Computed values

Ti-for-Ni substitution at the Σ5 (210)[001] symmetric tilt grain boundary in NiAl of CsCl type, substituting for Ni 2.7 Å from the boundary plane, one solute atom per 0.73 nm² by r²SCAN (remark: not checked against measurements) → segregation energy from a substitutional site in bulk NiAl (negative if bound) -0.69 eV